First-principles data

tetragonal O8ScSi2Ta (No. 82) by PBEsol (remark: doubtful) -> mean electron effective mass 5.29 electron masses
tetragonal InPt2SbTi2 (No. 122) by r²SCAN (remark: doubtful) -> mean electron effective mass 0.73 electron masses
rhombohedral AlInMg3S6 (No. 160) by LDA -> mean electron effective mass 0.24 electron masses
Li2AgAuZrS4 (I222) by r²SCAN -> mean electron effective mass 0.40 electron masses
MgZnCuInS4 (I-4) by r2SCAN+D3(BJ)-ATM -> mean electron effective mass 0.20 electron masses
tetragonal CuInO3SeSr2 (No. 129) by PBEsol -> mean electron effective mass 0.17 electron masses
ZrTiPt2Si2 (P-4m2) by r²SCAN -> mean electron effective mass 0.55 electron masses
rhombohedral AlB4N5 (No. 160) by HSE06 -> mean electron effective mass 0.48 electron masses
orthorhombic AsBe4K4P3 (No. 44) by PBEsol (remark: doubtful) -> mean electron effective mass 0.42 electron masses
orthorhombic I4Na2Pb (No. 65) by PBEsol+D3(BJ) -> mean electron effective mass 0.45 electron masses
monoclinic Br4I2Rb2Te (No. 12) by r²SCAN -> mean electron effective mass 0.47 electron masses
rhombohedral BaGe2I6 (No. 166) by rVV10 -> mean electron effective mass 0.32 electron masses
hexagonal CuNaS (No. 194) by r²SCAN -> mean electron effective mass 0.16 electron masses
Zn5S3Te2 (C2) by r²SCAN -> mean electron effective mass 0.15 electron masses
LiGaGeSeS3 (P1) by LDA (remark: doubtful) -> mean electron effective mass 0.94 electron masses
cubic O8TiZn6 (No. 225) by MS0 -> mean electron effective mass 0.24 electron masses